Calculations on a neutral vacant nickel site (site 1 of 3) in monoclinic Ni3PtSi4Ti4 (space group Pm) (24-atom cell, from the pure elements) with DFT (r2SCAN) yield a formation energy of 2.5 eV.